First-principles data

When Ir in place of one Ru atom 2.3 Å below the Ru(10-11) surface is calculated with rev-vdW-DF2, the height of Ir above the clean surface's top atoms is -2.29 Å, the displacement of Ir from the lattice site is 0.01 Å, the distance from Ir to the nearest Ru is 2.56 Å, the Bader charge of Ir is -0.29 e and the largest displacement of a host atom is 0.02 Å.

When one substitutional Ir at a first-layer Si site on Si/Ti-terminated TiSi$_2$(131) (C54 structure) (crystal axes a, b, c in order of increasing length) is calculated with rev-vdW-DF2 (remark: metastable, as a structure with a displaced host atom lies lower), the height of Ir above the clean surface's top atoms is -0.06 Å, the displacement of Ir from the lattice site is 0.25 Å, the distance from Ir to the nearest Ti is 2.52 Å, the distance from Ir to the nearest Si is 2.56 Å, the Bader charge of Ir is -1.23 e and the largest displacement of a host atom is 0.20 Å.

When substitutional Ir on the Rh site 0.5 Å below the Si-terminated (011) surface of MnP-type RhSi (b < a < c setting) is calculated with rev-vdW-DF2, the height of Ir above the clean surface's top atoms is -0.54 Å, the displacement of Ir from the lattice site is 0.03 Å, the distance from Ir to the nearest Si is 2.36 Å, the distance from Ir to the nearest Rh is 2.81 Å, the Bader charge of Ir is -1.35 e and the largest displacement of a host atom is 0.04 Å.